First-principles data

Formula; Method; Remark; 0 K thermochemical threshold energy [eV]
gas-phase dissociative electron attachment e⁻ + CuCp(C2H4) → Cu(C2H4) + Cp⁻; ωB97M-V//ωB97X-D3(BJ); not checked against measurements; 2.00
dissociation of an isolated WF₅ molecule into WF₄ and F⁻ upon capture of a free electron; B2GP-PLYP-D3(BJ)//ωB97X-D3(BJ); not checked against measurements; 1.29